Computed values

Q: What does r2SCAN-D4/SMD//B3LYP-D4 give for the silicon nitride wet-etch step in which H2O cleaves the Si-N bond of the model cluster SiF3-N(SiH3)2 in aqueous solution (associative pathway in pure water, 3 extra explicit H2O) (remark: this method missed its lab check; ωB97M-V's Si-N barriers are far below those from measured etch rates)?
A: The activation free energy at 25 °C (largest rise from the reactants or any earlier minimum) is 33.0 kJ/mol and the log10 of the Eyring rate constant per bond (s⁻¹) in pure water at 25 °C is 7.0.

Task: estimate the ωB97M-V/C-PCM//B3LYP-D4 result for the aqueous cleavage of the Ti-N bond of Ti(OOH)(OH)2-NHTi(OH)3 (a cluster model of titanium nitride in peroxide) by water (3 further explicit waters, in pure water, hydrolysis) (remark: this method missed its lab check; the metal has fewer neighbors than in many solids, so may react far more easily than its film; the metal may hold too few waters; ωB97M-V's barriers on metals are below measured ones; forms with a further bridge, which can be much lower, were left out).
Answer: activation free energy at 25 °C (largest rise from the reactants or any earlier minimum) 15.9 kJ/mol and log10 of the Eyring rate constant per bond (s⁻¹) in pure water at 25 °C 10.0

Q: What does ωB97M-V/C-PCM//B3LYP-D4 give for In–O bond cleavage in In(OH)F(H2O)-OIn(OH)2(H2O) (a cluster model of In2O3) by H2O2 in aqueous solution with the reagent's O–O bond left intact (extra explicit waters: 3, etchant: 1 M, path: new group binds to the metal first) (remark: this method missed its lab check; the metal has fewer neighbors than in many solids, so may react far more easily than its film; the metal may hold too few waters; ωB97M-V's barriers on metals are below measured ones; forms with a further bridge, which can be much lower, were left out)?
A: The activation free energy at 25 °C (largest rise from the reactants or any earlier minimum) is 51.0 kJ/mol and the base-10 logarithm of the per-bond Eyring rate in s⁻¹ at 25 °C and an etchant concentration of 1 mol L⁻¹ is 3.9.

Task: estimate the ωB97M-V/C-PCM//B3LYP-D4 result for the aqueous cleavage of the Ge-H bond of GeH3-H by HF2⁻ (3 further explicit waters, etchant at 1 mol/L, direct path with no adduct) (remark: this method missed its lab check; ωB97M-V's barriers for Ge and SiGe are far above those from measured etch rates).
Answer: activation free energy at 25 °C (largest rise from the reactants or any earlier minimum) 132.6 kJ/mol and base-10 logarithm of the per-bond Eyring rate in s⁻¹ at 25 °C and an etchant concentration of 1 mol L⁻¹ -10.4

Task: estimate the PBE0-D3(BJ)/SMD//B3LYP-D4 result for the aqueous cleavage of the B-O bond of [B(OH)2F-OSiH3]⁻ (a cluster model of borosilicate glass) by water (helped by H3PO4) (dissociative mechanism, 3 additional explicit waters, etchant concentration 1 mol/L) (remark: this method missed its lab check).
Answer: activation free energy at 25 °C (largest rise from the reactants or any earlier minimum) 32.9 kJ/mol and base-10 logarithm of the per-bond Eyring rate in s⁻¹ at 25 °C and an etchant concentration of 1 mol L⁻¹ 7.0

Q: What does PBE0-D3(BJ)/SMD//B3LYP-D4 give for the In(OH)2(H2O)-PH2 + H2O2 reaction in water (In–P bond oxidation, cluster model of InP) (3 additional explicit water molecules, 1 M etchant, stepwise oxidation, alternative to the lowest pathway found) (remark: this method missed its lab check; the metal has fewer neighbors than in many solids, so may react far more easily than its film; the metal may hold too few waters; ωB97M-V's barriers on metals are below measured ones)?
A: The activation free energy at 25 °C (largest rise from the reactants or any earlier minimum) is 109.8 kJ/mol.

Task: estimate the LC-ωPBE-D3(BJ)/SMD//B3LYP-D4 result for the aqueous cleavage of the Si-O bond of Si(CH3)3-OSi(OH)3 (a cluster model of a silylated oxide or low-k film) by acid hydrolysis with H3O⁺ (explicit solvation by 3 extra waters, 1 molar etchant, direct channel, not via an adduct) (remark: this method missed its lab check; probably too high, as the hydronium must stay beside the bond).
Answer: activation free energy at 25 °C (largest rise from the reactants or any earlier minimum) 99.1 kJ/mol and base-10 logarithm of the per-bond Eyring rate in s⁻¹ at 25 °C and an etchant concentration of 1 mol L⁻¹ -4.6

Task: estimate the r2SCAN-D4/SMD//B3LYP-D4 result for the hydrolysis of the Si-Si bond in SiH(SiH3)F-SiH3 (a cluster model of silicon) in aqueous solution (associative pathway in pure water, 3 extra explicit H2O) (remark: this method missed its lab check).
Answer: activation free energy at 25 °C (largest rise from the reactants or any earlier minimum) 82.9 kJ/mol and log10 of the Eyring rate constant per bond (s⁻¹) in pure water at 25 °C -1.7

Task: estimate the ωB97M-V/SMD//B3LYP-D4 result for the aqueous cleavage of the Si-O bond of SiF2-O in the ring SiF2O(SiH2O)4 (a cluster model of SiO2) by HF with H3O⁺ (3 additional explicit water molecules, 1 M preassociated etchant, associative pathway) (remark: this method missed its lab check).
Answer: activation free energy at 25 °C (largest rise from the reactants or any earlier minimum) 53.5 kJ/mol and log10 of the per-bond transition state theory rate in s⁻¹ at 25 °C with 1 M preformed etchant complex 3.4

Task: estimate the ωB97M-V/SMD//B3LYP-D4 result for the aqueous cleavage of the Si-O bond of C8H24O4Si4 (SMILES C[Si]1(C)O[Si](C)(C)O[Si:1](C)(C)[O:2][Si](C)(C)O1, between its mapped atoms) by acid hydrolysis with H3O⁺ (3 added explicit waters, c(etchant) = 1 mol/L, direct no-adduct path instead of the lowest path located) (remark: this method missed its lab check; probably too high, as the hydronium must stay beside the bond).
Answer: activation free energy at 25 °C (largest rise from the reactants or any earlier minimum) 99.1 kJ/mol

Q: What does PBE0-D3(BJ)/SMD//B3LYP-D4 give for the aqueous cleavage of the Si-Si bond of Si(SiH3)2(OH)-SiH3 (a cluster model of silicon) by water (helped by F⁻) (3 further explicit waters, etchant at 1 mol/L, direct path with no adduct) (remark: this method missed its lab check)?
A: The activation free energy at 25 °C (largest rise from the reactants or any earlier minimum) is 87.5 kJ/mol and the base-10 logarithm of the per-bond Eyring rate in s⁻¹ at 25 °C and an etchant concentration of 1 mol L⁻¹ is -2.5.

Task: estimate the r2SCAN-D4/SMD//B3LYP-D4 result for aqueous-phase water attack on the H-rich nitride or polysilazane model cluster SiH3-NHSiH3 with rupture of the Si–N bond (associative pathway in pure water, 3 extra explicit H2O) (remark: this method missed its lab check; ωB97M-V's Si-N barriers are far below those from measured etch rates).
Answer: activation free energy at 25 °C (largest rise from the reactants or any earlier minimum) 86.5 kJ/mol and log10 of the Eyring rate constant per bond (s⁻¹) in pure water at 25 °C -2.4

Task: estimate the PBE0-D3(BJ)/SMD//B3LYP-D4 result for Si–O bond cleavage by aqueous OH⁻ in the low-k organosilicate cluster model Si(CH3)2(OH)-OSiH3 (extra explicit waters: 3, etchant: 1 M, mechanism: associative) (remark: this method missed its lab check).
Answer: activation free energy at 25 °C (largest rise from the reactants or any earlier minimum) 69.5 kJ/mol and base-10 logarithm of the per-bond Eyring rate in s⁻¹ at 25 °C and an etchant concentration of 1 mol L⁻¹ 0.6

Q: What does LC-ωPBE-D3(BJ)/SMD//B3LYP-D4 give for aqueous-phase scission of the silicon–nitrogen bond in Si(NH2)3-N(CH3)2 (a molecular model for SiCN) by HF (extra explicit waters: 3, etchant: 1 M, mechanism: associative) (remark: this method missed its lab check; ωB97M-V's Si-N barriers are far below those from measured etch rates)?
A: The activation free energy at 25 °C (largest rise from the reactants or any earlier minimum) is 26.9 kJ/mol and the base-10 logarithm of the per-bond Eyring rate in s⁻¹ at 25 °C and an etchant concentration of 1 mol L⁻¹ is 8.1.

Task: estimate the LC-ωPBE-D3(BJ)/SMD//B3LYP-D4 result for the aqueous cleavage of the Si-O bond of Si(OH)3-OSi(OH)3 (a cluster model of SiO2) by water (helped by acetic acid) (extra explicit waters: 3, etchant: 1 M, mechanism: associative) (remark: this method missed its lab check).
Answer: activation free energy at 25 °C (largest rise from the reactants or any earlier minimum) 81.8 kJ/mol and base-10 logarithm of the per-bond Eyring rate in s⁻¹ at 25 °C and an etchant concentration of 1 mol L⁻¹ -1.5

Q: What does r2SCAN-D4/SMD//B3LYP-D4 give for aqueous-phase scission of the tin–oxygen bond in Sn(OH)3-OSn(OH)3 (a molecular model for SnO2) by HF (extra explicit waters: 4, etchant: 1 M, path: new group binds to the metal first) (remark: this method missed its lab check; the metal has fewer neighbors than in many solids, so may react far more easily than its film; the metal may hold too few waters; ωB97M-V's barriers on metals are below measured ones; forms with a further bridge, which can be much lower, were left out)?
A: The activation free energy at 25 °C (largest rise from the reactants or any earlier minimum) is 57.7 kJ/mol and the base-10 logarithm of the per-bond Eyring rate in s⁻¹ at 25 °C and an etchant concentration of 1 mol L⁻¹ is 2.7.

Task: estimate the r2SCAN-D4/SMD//B3LYP-D4 result for Si–N bond cleavage in Si(NH2)3-NH2 (silicon nitride cluster model) via acid hydrolysis with aqueous H3O⁺ (extra explicit waters: 3, etchant: 1 M, mechanism: associative) (remark: this method missed its lab check; ωB97M-V's Si-N barriers are far below those from measured etch rates).
Answer: activation free energy at 25 °C (largest rise from the reactants or any earlier minimum) 41.2 kJ/mol and base-10 logarithm of the per-bond Eyring rate in s⁻¹ at 25 °C and an etchant concentration of 1 mol L⁻¹ 5.6

Task: estimate the ωB97M-V/SMD//B3LYP-D4 result for the aqueous cleavage of the Si-O bond of Si(OH)2(O⁻)-OSiH3 (a cluster model of SiO2 in an alkali) by acid hydrolysis with H3O⁺ (extra explicit waters: 3, etchant: 1 M, mechanism: associative) (remark: this method missed its lab check).
Answer: activation free energy at 25 °C (largest rise from the reactants or any earlier minimum) 75.3 kJ/mol and base-10 logarithm of the per-bond Eyring rate in s⁻¹ at 25 °C and an etchant concentration of 1 mol L⁻¹ -0.4

Q: What does PBE0-D3(BJ)/SMD//B3LYP-D4 give for the aqueous oxidation of the Ge-Ge bond of Ge(GeH3)(SiH3)(OH)-GeH3 (a cluster model of SiGe) by HO2⁻ (3 further explicit waters, etchant at 1 mol/L, an alternative to the lowest path found, multistep oxidation) (remark: this method missed its lab check; rough, as a constrained structure stands in for a saddle; ωB97M-V's barriers for Ge and SiGe are far above those from measured etch rates)?
A: The activation free energy at 25 °C (largest rise from the reactants or any earlier minimum) is 73.2 kJ/mol.

Task: estimate the ωB97M-V/C-PCM//B3LYP-D4 result for the Ge(GeH3)(OH)2-H + H2O2 reaction (Ge–H oxidation, aqueous, Ge cluster model) (extra explicit H2O: 3, etchant: 1 mol/L, mechanism: one-step oxidation) (remark: this method missed its lab check; B3LYP-D4 and ωB97M-V disagree, so the saddle may be misplaced; probably too high, as this functional overestimates saddles with a long O-O bond; ωB97M-V's barriers for Ge and SiGe are far above those from measured etch rates).
Answer: activation free energy at 25 °C (largest rise from the reactants or any earlier minimum) 159.3 kJ/mol and base-10 logarithm of the per-bond Eyring rate in s⁻¹ at 25 °C and an etchant concentration of 1 mol L⁻¹ -15.1

Task: estimate the r2SCAN-D4/SMD//B3LYP-D4 result for the attack of aqueous HF on GeH(SiH3)(OH)–H (molecular model of SiGe) with Ge–H bond rupture (3 added explicit waters, c(etchant) = 1 mol/L, direct no-adduct path instead of the lowest path located) (remark: this method missed its lab check; ωB97M-V's barriers for Ge and SiGe are far above those from measured etch rates).
Answer: activation free energy at 25 °C (largest rise from the reactants or any earlier minimum) 104.6 kJ/mol

Q: What does ωB97M-V/SMD//B3LYP-D4 give for the aqueous oxidation of the Si-H bond of Si(AsH2)(SiH3)(OH)-H (a cluster model of silicon with arsenic) by H2O2 (microsolvated by 3 additional H2O, c(etchant) = 1 mol/L, oxidation in multiple steps) (remark: this method missed its lab check)?
A: The activation free energy at 25 °C (largest rise from the reactants or any earlier minimum) is 126.7 kJ/mol, the base-10 logarithm of the per-bond Eyring rate in s⁻¹ at 25 °C and an etchant concentration of 1 mol L⁻¹ is -9.4 and the log10 of the bimolecular Eyring rate constant per bond (L mol⁻¹ s⁻¹, 25 °C, dilute limit) is -9.4.

Task: estimate the LC-ωPBE-D3(BJ)/SMD//B3LYP-D4 result for the aqueous cleavage of the Si-O bond of Si(OH)-O at a corner of the prism Si6O9, on the edge between its two triangles, whose other corners bear H (a cluster model of SiO2) by H3PO4 (3 further explicit waters, etchant at 1 mol/L, an alternative to the lowest path found, associative path) (remark: this method missed its lab check).
Answer: activation free energy at 25 °C (largest rise from the reactants or any earlier minimum) 82.9 kJ/mol

Task: estimate the PBE0-D3(BJ)/SMD//B3LYP-D4 result for the aqueous oxidation of the Si-H bond of Si(SiH3)(CH3)(OH)-H (a cluster model of silicon with carbon) by H2O2 (microsolvated by 3 additional H2O, c(etchant) = 1 mol/L, oxidation in multiple steps) (remark: this method missed its lab check).
Answer: activation free energy at 25 °C (largest rise from the reactants or any earlier minimum) 104.8 kJ/mol and base-10 logarithm of the per-bond Eyring rate in s⁻¹ at 25 °C and an etchant concentration of 1 mol L⁻¹ -5.6